Calculated properties

Cs2LiH3 (space group No. 63) by r2SCAN shifted to the HSE06 gap => refractive index at long wavelengths 1.70, electronic permittivity 2.88, refractive index at 589 nm 1.75, birefringence at long wavelengths 0.010, birefringence at 589 nm 0.014, Abbe number 18
FeSi2O6 (space group No. 15) by r2SCAN+U+rVV10 shifted to the HSE06 gap => refractive index at long wavelengths 1.91, electronic permittivity 3.64, refractive index at 589 nm 2.01, birefringence at long wavelengths 0.156, birefringence at 589 nm 0.205, Abbe number 9.3
SrAgIrF6 (space group No. 163) by r2SCAN shifted to the HSE06 gap + SOC => refractive index at long wavelengths 1.70, electronic permittivity 2.88, refractive index at 589 nm 1.72, birefringence at long wavelengths 0.034, birefringence at 589 nm 0.039, Abbe number 39
MgIBr (space group C2/m) by r2SCAN+rVV10 shifted to the HSE06 gap => refractive index at long wavelengths 1.96, electronic permittivity 3.84, refractive index at 589 nm 2.01, birefringence at long wavelengths 0.032, birefringence at 589 nm 0.037, Abbe number 28
CaAcAlS4 (space group P21/m) by r2SCAN shifted to the HSE06 gap => refractive index at long wavelengths 2.25, electronic permittivity 5.07, refractive index at 589 nm 2.34, birefringence at long wavelengths 0.078, birefringence at 589 nm 0.085, Abbe number 20
YAuS2 (space group No. 166) by r2SCAN+rVV10 shifted to the HSE06 gap => refractive index at long wavelengths 2.35, electronic permittivity 5.53, refractive index at 589 nm 2.48, birefringence at long wavelengths 0.306, birefringence at 589 nm 0.345, Abbe number 13
Na3Sc2NpSe6 (space group No. 12) by r2SCAN shifted to the HSE06 gap => refractive index at long wavelengths 2.48, electronic permittivity 6.15, refractive index at 589 nm 2.97, birefringence at long wavelengths 0.303, birefringence at 589 nm 0.896, onset of direct absorption at 1 per μm 1.90 eV
zirconium oxide (ZrO2) (space group No. 137) by r2SCAN shifted to the HSE06 gap => refractive index at long wavelengths 2.16, electronic permittivity 4.66, refractive index at 589 nm 2.20, birefringence at long wavelengths 0.102, birefringence at 589 nm 0.111, Abbe number 40 [lab value: electronic permittivity 4.9 (tetragonal, average over directions); ZrO2 (baddeleyite, P21/c): size of the birefringence 0.07 (greatest minus least index); ZrO2 (tetragonal, P42/nmc): refractive index 2.05 (film, visible region, approximate)]
K3Li2ZnF8 (space group No. 12) by r2SCAN shifted to the HSE06 gap => refractive index at long wavelengths 1.46, electronic permittivity 2.12, refractive index at 589 nm 1.53, birefringence at long wavelengths 0.199, birefringence at 589 nm 0.372, onset of direct absorption at 1 per μm 2.59 eV
SrCa2MoN4 (space group No. 61) by r2SCAN shifted to the HSE06 gap => refractive index at long wavelengths 2.33, electronic permittivity 5.43, refractive index at 589 nm 2.46, birefringence at long wavelengths 0.026, birefringence at 589 nm 0.030, Abbe number 14
AgZnGaS3 (space group No. 8) by r2SCAN shifted to the HSE06 gap => refractive index at long wavelengths 2.40, electronic permittivity 5.74, refractive index at 589 nm 2.57, birefringence at long wavelengths 0.061, birefringence at 589 nm 0.025, onset of direct absorption at 1 per μm 2.21 eV
BiAlSeCl4 (space group No. 82) by r2SCAN+rVV10 shifted to the HSE06 gap => refractive index at long wavelengths 2.11, electronic permittivity 4.44, refractive index at 589 nm 2.21, birefringence at long wavelengths 0.017, birefringence at 589 nm 0.021, Abbe number 15
Sn6TaOF15 (space group No. 9) by r2SCAN shifted to the HSE06 gap => refractive index at long wavelengths 1.74, electronic permittivity 3.03, refractive index at 589 nm 1.78, birefringence at long wavelengths 0.076, birefringence at 589 nm 0.088, Abbe number 26
C10H8N2O2 (space group No. 7) by r2SCAN+rVV10 shifted to the HSE06 gap => refractive index at long wavelengths 1.85, electronic permittivity 3.41, refractive index at 589 nm 1.91, birefringence at long wavelengths 0.516, birefringence at 589 nm 0.599, Abbe number 17
SrPb2SnBr8 (space group P2/m) by r2SCAN+rVV10 shifted to the HSE06 gap => refractive index at long wavelengths 2.11, electronic permittivity 4.47, refractive index at 589 nm 2.23, birefringence at long wavelengths 0.026, birefringence at 589 nm 0.017, Abbe number 12
RaTeO3 (space group No. 11) by r2SCAN shifted to the HSE06 gap => refractive index at long wavelengths 1.91, electronic permittivity 3.65, refractive index at 589 nm 1.96, birefringence at long wavelengths 0.125, birefringence at 589 nm 0.143, Abbe number 27